Computed values

AlN, germanium–vacancy complex (GeAl–VAl), charge 0, spin 1, about C1 symmetry, nucleus: Al with 4 N at 1.87 to 1.90 Å, 3.17 Å from the atom with the most spin | hybrid DFT (HSE06) (remark: the isotropic part lacks core polarization) | aluminum-27 A-tensor principal value closest to zero -13.1 MHz | principal ²⁷Al hyperfine coupling of second-largest magnitude -14.3 MHz | largest-magnitude principal value of the ²⁷Al hyperfine tensor -14.7 MHz